| Formula | System | Theory | Remark | O 1s XPS binding energy shift (initial-state approximation) referenced to the mean of all O sites in the defect-free film [eV] | Initial-state chemical shift of the O 1s XPS binding energy from the same atom's defect-free value [eV] |
|---|---|---|---|---|---|
| amorphous Ga-Zn oxide (Ga:Zn = 1:5) | O atom (of a hydroxyl; neighbours Zn at 2.01 Å (which has 4 O), Zn at 2.05 Å (4 O), Zn at 2.16 Å (4 O); H at 1.002 Å; 1.0 Å from the defect) at interstitial H (charge +1; as a hydroxyl; nearest metals Zn at 2.3 Å, Zn at 2.3 Å, Zn at 2.4 Å, Zn at 2.6 Å and Zn at 2.9 Å) | r2SCAN meta-GGA | not checked against measurements; a learned potential made the glass; without the cell's charged background, about 0.2 eV higher per unit of positive charge; with the core hole its sign may differ | 0.88 | 1.01 |
| amorphous In-Ga oxide (In:Ga = 2:1) | O atom (bonded to 3 In and 1 Ga; 3.23 Å from the defect) at interstitial H (charge +1; as a hydroxyl; nearest metals In at 2.5 Å, In at 2.6 Å, Ga at 2.6 Å, In at 3.0 Å and In at 3.3 Å) | r2SCAN meta-GGA | not checked against measurements; a learned potential made the glass; without the cell's charged background, about 0.2 eV higher per unit of positive charge; with the core hole its sign may differ | 0.23 | 0.10 |
| amorphous InGaZnO₄ quenched at 3 K/ps | O atom (bonded to 2 Ga and 1 Zn; 3.37 Å from the defect) at an O vacancy (charge +2; the missing O was bonded to 1 Ga and 2 Zn; nearest metals Zn at 2.2 Å, Ga at 2.7 Å, Zn at 2.8 Å, Zn at 3.0 Å and Ga at 3.5 Å) | r2SCAN meta-GGA | not checked against measurements; a learned potential made the glass; includes a lasting rearrangement of the glass; without the cell's charged background, about 0.2 eV higher per unit of positive charge; with the core hole its sign may differ | -0.16 | -0.29 |